crystal, space group, method, remark, result, experiment
SrAl2O4, P21/m, SevenNet-l3i5+D3(BJ) (machine-learned potential), -, shear modulus (Hill average) 79.17 GPa; Young's modulus (Hill average) 201.1 GPa; Poisson's ratio (Hill average) 0.270; longitudinal speed of sound in a polycrystal 7.579 km/s; transverse speed of sound in a polycrystal 4.256 km/s; elastic Debye temperature 631.0 K, -
Sr5CaMg4, P4/mmm, PET-OMat-S (machine-learned potential), -, shear modulus (Hill average) 10.05 GPa; Young's modulus (Hill average) 24.98 GPa; elastic constant C11 25.83 GPa; elastic constant C12 11.54 GPa; elastic constant C13 12.97 GPa; elastic constant C33 19.75 GPa, -
MoIr3Co2, No. 12, MACE-MPA-0 (machine-learned potential), -, shear modulus (Hill average) 135.2 GPa; Young's modulus (Hill average) 347.1 GPa; Poisson's ratio (Hill average) 0.284; longitudinal speed of sound in a polycrystal 5.265 km/s; transverse speed of sound in a polycrystal 2.893 km/s; elastic Debye temperature 402.8 K, -
LiHfPtGa, No. 216, MACE-MPA-0 (machine-learned potential), -, shear modulus (Hill average) 62.20 GPa; Young's modulus (Hill average) 165.9 GPa; elastic constant C11 203.0 GPa; elastic constant C12 148.1 GPa; elastic constant C44 106.5 GPa; Poisson's ratio (Hill average) 0.334, -
HfZrO4, No. 65, DFT (PBEsol), -, shear modulus (Hill average) 100.4 GPa; Young's modulus (Hill average) 261.4 GPa; Poisson's ratio (Hill average) 0.302; longitudinal speed of sound in a polycrystal 6.927 km/s; transverse speed of sound in a polycrystal 3.692 km/s, -
AgCu2I4, No. 111, MACE-MPA-0 (machine-learned potential), -, shear modulus (Hill average) 6.85 GPa; Young's modulus (Hill average) 18.25 GPa; elastic constant C11 24.32 GPa; elastic constant C12 17.21 GPa; elastic constant C13 14.65 GPa; elastic constant C33 21.38 GPa, -
Sr2MgPb3, No. 8, MACE-MPA-0 (machine-learned potential), -, shear modulus (Hill average) 11.15 GPa; Young's modulus (Hill average) 29.29 GPa; Poisson's ratio (Hill average) 0.313; longitudinal speed of sound in a polycrystal 2.453 km/s; transverse speed of sound in a polycrystal 1.280 km/s; elastic Debye temperature 132.4 K, -
CdSnBr6, No. 148, PET-OMAD-S (machine-learned potential), -, shear modulus (Hill average) 12.43 GPa; Young's modulus (Hill average) 31.67 GPa; elastic constant C11 35.48 GPa; elastic constant C12 11.22 GPa; elastic constant C13 18.40 GPa; elastic constant C33 49.12 GPa, -
C6H11NSe5, P1, r²SCAN+D3(BJ), -, shear modulus (Hill average) 6.43 GPa; Young's modulus (Hill average) 16.39 GPa; Poisson's ratio (Hill average) 0.275, -
Cs2MgGeS4, No. 121, PET-MAD-S 1.6 (machine-learned potential), -, shear modulus (Hill average) 13.51 GPa; Young's modulus (Hill average) 34.57 GPa; elastic constant C11 46.63 GPa; elastic constant C12 10.20 GPa; elastic constant C13 6.84 GPa; elastic constant C33 107.4 GPa, -
C4H8N2S2, C2/c, rVV10, -, shear modulus (Hill average) 8.48 GPa; Young's modulus (Hill average) 21.71 GPa; Poisson's ratio (Hill average) 0.280, -
wurtzite MgS, No. 186, DFT (PBEsol), -, shear modulus (Hill average) 17.66 GPa; Young's modulus (Hill average) 48.11 GPa; elastic constant C11 84.75 GPa; elastic constant C12 50.35 GPa; elastic constant C13 44.19 GPa, -
Re3FePdNi3, P4mm, SevenNet-l3i5 (machine-learned potential), -, shear modulus (Hill average) 65.78 GPa; Young's modulus (Hill average) 183.6 GPa; elastic constant C11 456.8 GPa; elastic constant C12 257.7 GPa; elastic constant C13 204.7 GPa; elastic constant C33 400.7 GPa, -
L10 MnAl, -, MACE-MPA-0 (machine-learned potential), doubtful: it relaxed to a cell whose proportions differ from the given one's by over 8%, shear modulus (Hill average) 80.06 GPa; Young's modulus (Hill average) 203.1 GPa; elastic constant C11 246.4 GPa; elastic constant C12 67.98 GPa; elastic constant C13 121.8 GPa; elastic constant C33 199.8 GPa, -
Mo5Sb4, No. 87, MACE-MPA-0 (machine-learned potential), -, shear modulus (Hill average) 51.59 GPa; Young's modulus (Hill average) 134.1 GPa; elastic constant C11 164.9 GPa; elastic constant C12 103.5 GPa; elastic constant C13 82.55 GPa; elastic constant C33 146.0 GPa, -
MoCr8, No. 139, PET-OMat-S (machine-learned potential), -, shear modulus (Hill average) 112.8 GPa; Young's modulus (Hill average) 286.3 GPa; elastic constant C11 406.9 GPa; elastic constant C12 105.9 GPa; elastic constant C13 108.0 GPa; elastic constant C33 406.5 GPa, -
Cu3InSb2, No. 63, PET-OMAD-S (machine-learned potential), -, shear modulus (Hill average) 32.83 GPa; Young's modulus (Hill average) 87.19 GPa; Poisson's ratio (Hill average) 0.328; longitudinal speed of sound in a polycrystal 3.953 km/s; transverse speed of sound in a polycrystal 2.001 km/s; elastic Debye temperature 252.4 K, -
Nb6MnAl, No. 200, PET-OMat-S (machine-learned potential), -, shear modulus (Hill average) 67.70 GPa; Young's modulus (Hill average) 180.0 GPa; elastic constant C11 331.9 GPa; elastic constant C12 97.82 GPa; elastic constant C44 46.13 GPa; Poisson's ratio (Hill average) 0.329, -
Pb4CdSeTe4, No. 139, GFN1-xTB (tight binding), -, shear modulus (Hill average) 30.69 GPa; Young's modulus (Hill average) 81.86 GPa; elastic constant C11 118.3 GPa; elastic constant C12 100.4 GPa; elastic constant C13 35.78 GPa; elastic constant C33 158.5 GPa, -
SnSe, No. 186, r²SCAN+rVV10, -, shear modulus (Hill average) 16.86 GPa; Young's modulus (Hill average) 42.37 GPa; elastic constant C11 78.55 GPa; elastic constant C12 31.40 GPa; elastic constant C13 13.47 GPa, "SnSe (α, Pnma): shear modulus = 16 GPa, Young's modulus = 39 GPa"
Ag2CdGeO3Se, No. 8, DFT (r2SCAN), -, shear modulus (Hill average) 12.15 GPa; Young's modulus (Hill average) 34.36 GPa; Poisson's ratio (Hill average) 0.414; longitudinal speed of sound in a polycrystal 3.581 km/s; transverse speed of sound in a polycrystal 1.369 km/s; elastic Debye temperature 180.2 K, -
Sr2CoAl, No. 160, PET-OMat-S (machine-learned potential), -, shear modulus (Hill average) 7.37 GPa; Young's modulus (Hill average) 20.47 GPa; elastic constant C11 50.86 GPa; elastic constant C12 26.19 GPa; elastic constant C13 16.72 GPa; elastic constant C33 53.61 GPa, -
Cs4RbAuO2Te, No. 123, DFT (PBEsol), -, shear modulus (Hill average) 8.44 GPa; Young's modulus (Hill average) 22.26 GPa; elastic constant C11 36.58 GPa; elastic constant C12 8.40 GPa; elastic constant C13 12.53 GPa, -
La3Pd4Zn4, No. 71, SevenNet-0 (machine-learned potential), -, shear modulus (Hill average) 10.31 GPa; Young's modulus (Hill average) 29.60 GPa; Poisson's ratio (Hill average) 0.436; longitudinal speed of sound in a polycrystal 3.365 km/s; transverse speed of sound in a polycrystal 1.135 km/s; elastic Debye temperature 139.7 K, -